Calculated properties

When TlCaIBr2 (Pnma) is calculated with r2SCAN+rVV10, the ΔHf is -1.64 eV/atom. When Mn2OIBr (I4mm) is calculated with DFT (r2SCAN), the ρ is 4.60 g cm⁻³ and the cohesive energy is 3.68 eV/atom. When SrRh2Sb2 (I4/mmm) is calculated with DFT (r2SCAN), the ΔHf is -0.74 eV/atom. When orthorhombic Cr3GeC (Cmcm) (non-spin-polarized) is calculated with DFT (r2SCAN), the ρ is 7.26 g cm⁻³, the cohesive energy is 4.28 eV/atom and the D(EF) is 1.207 per eV per atom.